Computed values

compound; theory; remark; result
As on Se's site in free-standing monolayer 2H-MoSe2; HSE06 hybrid DFT; -; "preferred charge state when the Fermi level lies at the middle of the band gap -1 e; largest stable q (signed) 0.00 e; most negative stable charge state -1 e"
K adatom defect in free-standing monolayer MoS2 (2H phase); dielectric-dependent range-separated hybrid r²SCAN; -; "preferred charge state when the Fermi level lies at the middle of the band gap 1 e; largest stable q (signed) 1 e; most negative stable charge state 0.00 e"
substitutional Zn on the Sn site in freestanding SnO monolayer; dielectric-dependent range-separated hybrid r²SCAN; a further charge may be stable; "preferred charge state when the Fermi level lies at the middle of the band gap 0.00 e; largest stable q (signed) 0.00 e; most negative stable charge state -1 e"
N on S's site beside a vacancy of S in the same plane in free-standing monolayer 2H-WS2; HSE06 hybrid DFT; -; "preferred charge state when the Fermi level lies at the middle of the band gap -1 e; largest stable q (signed) 0.00 e; most negative stable charge state -1 e"
Mn_W+V_Se defect complex in free-standing 2H-WSe2 single layer; r²SCAN+rVV10; -; preferred charge state when the Fermi level lies at the middle of the band gap 0.00 e
vacancy of B beside an adatom of H in free-standing monolayer h-BN; r²SCAN+rVV10; -; preferred charge state when the Fermi level lies at the middle of the band gap -1 e
single N atom adsorbed on suspended single-layer black phosphorus; HSE06 hybrid DFT; -; "preferred charge state when the Fermi level lies at the middle of the band gap 0.00 e; largest stable q (signed) 1 e; most negative stable charge state -1 e"
an adatom of Cl on free-standing monolayer antimonene (buckled honeycomb); r²SCAN+rVV10; -; preferred charge state when the Fermi level lies at the middle of the band gap -1 e
through-layer Se divacancy on neighbouring sites of the two faces of free-standing single-layer 1T-PtSe2; rev-vdW-DF2; -; preferred charge state when the Fermi level lies at the middle of the band gap 0.00 e
Se on S's site in free-standing monolayer 1T-ZrS2; r²SCAN+rVV10; -; preferred charge state when the Fermi level lies at the middle of the band gap 0.00 e
single sodium atom adsorbed on a suspended InSe monolayer; dielectric-dependent range-separated hybrid r²SCAN; a charge is only barely stable; "preferred charge state when the Fermi level lies at the middle of the band gap 1 e; largest stable q (signed) 1 e; most negative stable charge state -1 e"